Simulation summary

Crystal & Space group & Method & Bulk modulus K [GPa] \\
\hline
Mo-Fe-Rh compound MoFeRh$_{2}$ & I4/mmm & r2SCAN & 249 \\